Compound; Space group; Functional; Result
monoclinic Ca2VN3; C2/c; r2SCAN; "Wulff shape elongation 1.03; flatness of the equilibrium crystal habit 1.19; area fraction of the dominant facet family in the Wulff shape 36 %; area-weighted mean surface energy from the Wulff construction 1.147 J m⁻²; formation energy of a 5 nm nanoparticle -1.276 eV atom⁻¹; sphericity (Wulff construction) 0.87"
orthorhombic BaVN2; Cmce; r2SCAN; cell volume per atom 16.5 Å^3/atom
orthorhombic YGaS3; Cmcm; HSE06; calculated band-gap energy 1.82 eV
rhombohedral TiNb3C4; R-3m; r2SCAN; bulk elastic modulus 299 GPa